Ga3RuY (space group Pm-3m), Ge_Ga center (14-fold site), on 1 of 18 sublattice sites by HSE06 hybrid DFT => density of states within about 0.4 eV of the Fermi energy 0.318 states/eV per atom
CuCoCaGe2 (space group I-4m2), Ge_Cu (q = 0) center, calculated in a cell of 25 atoms by DFT (PBEsol) => density of states within about 0.4 eV of the Fermi energy 0.665 states/eV per atom, spin polarisation near the Fermi level -7.88 %, maximum site-projected spin moment 0.458 μ_B
Bi2AuMg6 (space group P-62m) by rMS-RPBEl => density of states within about 0.4 eV of the Fermi energy 0.266 states/eV per atom
SnGaPb7 (space group P312) by OFR2 => density of states within about 0.4 eV of the Fermi energy 0.436 states/eV per atom
La6SiP2S3 (space group C2/m), neutral S vacancy (site 2 of 2), 36-atom cell by DFT (PBEsol) (remark: doubtful: it relaxed to a cell whose proportions differ from the given one's by over 8%) => density of states within about 0.4 eV of the Fermi energy 0.438 states/eV per atom
Pt7Sc (space group Fm-3m) by HISS => density of states within about 0.4 eV of the Fermi energy 0.691 states/eV per atom
PdRuLa2 (space group Fm-3m), v_Ru (q = 0) center, calculated in a cell of 32 atoms by r2SCAN meta-GGA => density of states within about 0.4 eV of the Fermi energy 0.548 states/eV per atom
Ti4C2SbP (space group P-6m2) by vdW-DF3-opt1 => density of states within about 0.4 eV of the Fermi energy 0.513 states/eV per atom
Zr3Te2 (space group I4/mmm), v_Zr (q = 0) center (13-fold site), calculated in a cell of 25 atoms by r2SCAN+D3(BJ) => density of states within about 0.4 eV of the Fermi energy 0.687 states/eV per atom
MgZr3Ni8 (space group Cm), neutral Mg-on-Zr antisite (next to 1 Mg, 12 Ni and 3 Zr), 36-atom cell by DFT (PBEsol) (remark: doubtful: it relaxed to a cell whose proportions differ from the given one's by over 8%) => density of states within about 0.4 eV of the Fermi energy 0.813 states/eV per atom
Cd2Mg (space group Fmmm) by TM => density of states within about 0.4 eV of the Fermi energy 0.357 states/eV per atom
Cu5Pt2Mn (space group Pbam), Pt_Mn (q = 0) center, calculated in a cell of 32 atoms by r2SCAN meta-GGA => density of states within about 0.4 eV of the Fermi energy 0.354 states/eV per atom, spin polarisation near the Fermi level -0.83 %, cell spin magnetic moment 4.443 μ_B, maximum site-projected spin moment 4.096 μ_B
ZrPt2Se6 (space group P-3m1) by DFT-LDA => density of states within about 0.4 eV of the Fermi energy 0.183 states/eV per atom
Nb2TiGe6 (space group C222) by HSE06 hybrid DFT => density of states within about 0.4 eV of the Fermi energy 0.248 states/eV per atom, Hill shear modulus 121.6 GPa, Young's modulus E in the Hill approximation 288.7 GPa, isotropic Poisson ratio (VRH) 0.187, polycrystalline longitudinal sound velocity 6.362 km s⁻¹, transverse wave speed cT in a polycrystalline solid 3.949 km s⁻¹
LaFeIn5 (space group P4/mmm), neutral La-on-In antisite (12-fold site), 28-atom cell by DFT (PBEsol) (remark: not the ground state) => density of states within about 0.4 eV of the Fermi energy 0.767 states/eV per atom, spin polarisation near the Fermi level -37.62 %, cell spin magnetic moment 6.349 μ_B, maximum site-projected spin moment 1.847 μ_B
MoTa2Ti6 (space group P-3), Ti_Ta (q = 0) center, calculated in a cell of 27 atoms by DFT-LDA => density of states within about 0.4 eV of the Fermi energy 1.216 states/eV per atom
Cu3MoSe4 (space group P-43m) by r2SCAN+D3(BJ) => density of states within about 0.4 eV of the Fermi energy 0.743 states/eV per atom
CuYbAs2 (space group P4/nmm), Si_As center (8-fold site), on 1 of 16 sublattice sites by SOGGA => density of states within about 0.4 eV of the Fermi energy 0.236 states/eV per atom
TiZrSe2Te2 (space group P3m1) by vdW-DF-cx => density of states within about 0.4 eV of the Fermi energy 0.383 states/eV per atom
Al2Rh3IrW2 (space group I4mm) by HSE06 hybrid DFT => density of states within about 0.4 eV of the Fermi energy 0.201 states/eV per atom, Hill shear modulus 168.3 GPa, Young's modulus E in the Hill approximation 421.2 GPa, largest normal-mode wavenumber at the simulation cell's Brillouin-zone center 382.9 1/cm, energy relative to the composition-weighted average of WRh2Al and WIr2Al in their P4/mmm forms -5.267 meV/atom, isotropic Poisson ratio (VRH) 0.252
xifengite (Fe5Si3) by BEEF-vdW => density of states within about 0.4 eV of the Fermi energy 0.863 states/eV per atom, spin polarisation near the Fermi level -38.13 %, maximum site-projected spin moment 1.765 μ_B; vs measured: ordered moment = 1.55 μB (Mn5Si3 type, for Fe, other of two inequivalent Fe sites)
Pt5Se9Te (space group P3m1), neutral Se vacancy (site 2 of 9), 60-atom cell by rVV10 => density of states within about 0.4 eV of the Fermi energy 0.339 states/eV per atom
Ti7HfC2N2 (space group Pmm2) by r2SCAN-L => density of states within about 0.4 eV of the Fermi energy 0.571 states/eV per atom
WNb2SiGe (space group Pmc21) by HSE06 hybrid DFT => density of states within about 0.4 eV of the Fermi energy 0.452 states/eV per atom, energy relative to the composition-weighted average of Nb2WSi2 and Nb2WGe2 in their P4/mbm forms 0.187 meV/atom